K$_{2}$GeCl$_{6}$ in I4/m was studied in N12 (remark: doubtful), where its m$_{h}$* (harmonic average over directions) equals 1.693 m₀.

Within r²SCAN, ordered KLiS$_{0.5}$Se$_{0.5}$ in P4mm (remark: doubtful) is found to have a m$_{h}$* (harmonic average over directions) of 1.123 m₀.

Within LDA, ordered ZnS$_{0.2}$Se$_{0.8}$ in I-4m2 is found to have a m$_{h}$* (harmonic average over directions) of 0.251 m₀.

ScAgGeS$_{4}$ in I-4 was studied in PBEsol, where its m$_{h}$* (harmonic average over directions) equals 1.793 m₀, its G$_{Hill}$ equals 7.77 GPa, its polycrystalline Young's modulus (Hill) equals 21.38 GPa, its elastic stiffness coefficient c$_{11}$ equals 36.69 GPa and its elastic stiffness coefficient c$_{12}$ equals 18.66 GPa.

ordered NaMg$_{0.5}$Zn$_{0.5}$As in P-4m2 was studied in MS2, where its m$_{h}$* (harmonic average over directions) equals 0.223 m₀.

Within N12, ordered Cs$_{0.5}$Rb$_{1.5}$Te$_{0.5}$Se$_{0.5}$ in I2$_{1}$2$_{1}$2$_{1}$ is found to have a m$_{h}$* (harmonic average over directions) of 2.290 m₀, a G$_{Hill}$ of 5.22 GPa, a polycrystalline Young's modulus (Hill) of 13.65 GPa, a highest zone-center phonon frequency of the computed cell of 91.32 cm⁻¹, a ΔE$_{mix}$ vs. P-4m2 CsRb$_{3}$Te$_{2}$ and P-4m2 CsRb$_{3}$Se$_{2}$ of 5.757 meV per atom and an isotropic Poisson ratio (VRH) of 0.306.

Within TM, aluminium niobate in Cmmm is found to have a m$_{h}$* (harmonic average over directions) of 1.644 m₀.

NaLiHgSiSe4 in I-4 was studied in HSE06, where its m$_{h}$* (harmonic average over directions) equals 1.159 m₀ and its ΔE$_{mix}$ vs. I-42m Li$_{2}$HgSiSe$_{4}$ and I-42m Na$_{2}$HgSiSe$_{4}$ equals 11.24 meV per atom.

ordered ZnSe$_{0.5}$Te$_{0.5}$ in Pmc2$_{1}$ was studied in r²SCAN, where its m$_{h}$* (harmonic average over directions) equals 0.303 m₀.

Cu$_{2}$BeBr$_{4}$ in I-42m was studied in GFN1-xTB (tight binding), where its m$_{h}$* (harmonic average over directions) equals 2.763 m₀, its G$_{Hill}$ equals 10.26 GPa, its polycrystalline Young's modulus (Hill) equals 27.15 GPa, its elastic stiffness coefficient c$_{11}$ equals 31.82 GPa, its elastic stiffness coefficient c$_{12}$ equals 18.19 GPa and its elastic stiffness coefficient c$_{13}$ equals 23.80 GPa.

Within AM05, CdHgBe2Te4 in P3m1 is found to have a m$_{h}$* (harmonic average over directions) of 0.187 m₀.

calcium selenogallate in I422 was studied in HLE17, where its m$_{h}$* (harmonic average over directions) equals 0.785 m₀.

Al$_{3}$In$_{3}$P$_{5}$As in P3m1 was studied in r²SCAN, where its m$_{h}$* (harmonic average over directions) equals 0.307 m₀.

TlLaSSe in P-6m2 was studied in r²SCAN+rVV10, where its m$_{h}$* (harmonic average over directions) equals 0.408 m₀.

Zn$_{2}$BeMgS$_{4}$ in R3m was studied in r²SCAN, where its m$_{h}$* (harmonic average over directions) equals 0.571 m₀.

YLaK$_{2}$O$_{4}$ in P2/m was studied in BLYP, where its m$_{h}$* (harmonic average over directions) equals 1.228 m₀.

Within r²SCAN+D3(BJ), Cs3TaS2Se2 in Fmm2 (remark: doubtful) is found to have a m$_{h}$* (harmonic average over directions) of 2.109 m₀.

Within r²SCAN, ordered Na$_{0.5}$Li$_{0.5}$MgI$_{3}$ in Cm (remark: doubtful) is found to have a m$_{h}$* (harmonic average over directions) of 2.422 m₀.

ordered Mg$_{0.25}$Hg$_{0.125}$Zn$_{0.625}$Te in P3m1 was studied in r²SCAN, where its m$_{h}$* (harmonic average over directions) equals 0.303 m₀.

Within PBEsol, ZnTiN2 in P3m1 is found to have a m$_{h}$* (harmonic average over directions) of 0.406 m₀, an elastic stiffness coefficient c$_{11}$ of 306.0 GPa, an elastic stiffness coefficient c$_{12}$ of 215.8 GPa, an elastic stiffness coefficient c$_{13}$ of 117.0 GPa and an elastic stiffness coefficient c$_{33}$ of 427.6 GPa.

ordered LaAl$_{0.5}$Ga$_{0.5}$O$_{3}$ in R-3 was studied in vdW-DF3-opt2 (remark: doubtful), where its m$_{h}$* (harmonic average over directions) equals 1.653 m₀.

ordered GaP$_{0.25}$As$_{0.5}$Sb$_{0.25}$ in P-4m2 was studied in PBEsol, where its m$_{h}$* (harmonic average over directions) equals 0.067 m₀, its G$_{Hill}$ equals 41.06 GPa, its polycrystalline Young's modulus (Hill) equals 102.4 GPa, its elastic stiffness coefficient c$_{11}$ equals 131.2 GPa and its elastic stiffness coefficient c$_{12}$ equals 24.31 GPa.

Within r²SCAN, ordered Cs$_{0.5}$Rb$_{0.5}$NaSe in P4mm is found to have a m$_{h}$* (harmonic average over directions) of 1.190 m₀.

Within r²SCAN, ordered Sn$_{0.75}$Si$_{0.25}$O$_{2}$ in Immm is found to have a m$_{h}$* (harmonic average over directions) of 1.414 m₀.